Q: What does DFT (PBE) give for the (010) surface of monoclinic ZrO2 (space group P21/c) (10.4 Å film) (remark: doubtful: it includes the strain energy of another functional's geometry)?
A: The surface energy per unit area is 2.33 J m-2.
Experiment gives ZrO2 (monoclinic, P21/c) a mean surface energy of 3.4 J/m² (surface enthalpy, anhydrous surface, averaged over facets, calorimetry on nanoparticles).

Q: What does DFT (PBE) give for the (111) surface of K (space group Im-3m) (16.6 Å film)?
A: The surface energy per unit area is 0.14 J m-2.
Experimentally, K (Im-3m) has a mean surface energy of 0.12 J/m².

Q: What does PET-MAD-S 1.6+D3(BJ) (machine-learned potential) give for a (11-20)-oriented HfSiC2 surface (space group No. 156) (6.6 Å film)?
A: The surface energy per unit area is 1.97 J m-2.

Q: What does DFT-LDA give for a (100)-oriented ordered PtGe0.5Si0.5 surface (space group No. 51) (9.9 Å film) (remark: doubtful: it includes the strain energy of another functional's geometry)?
A: The surface energy per unit area is 1.07 J m-2.

Q: What does DFT (PBEsol) give for a (010)-oriented orthorhombic InS surface (16.0 Å film)?
A: The surface energy per unit area is 0.78 J m-2.

Task: estimate the PET-OMat-S (machine-learned potential) result for the (001) surface of VO2(R) (4.1 Å film).
Answer: surface energy per unit area 1.67 J m-2

Task: estimate the MACE-MPA-0 (machine-learned potential) result for a (001)-oriented MnP-type NiSi surface (14.0 Å film).
Answer: surface energy per unit area 1.89 J m-2

Task: estimate the DFT (PBE) result for the (111) surface of L12 TaIr3 (space group Pm-3m) (4.5 Å film).
Answer: surface energy per unit area 2.53 J m-2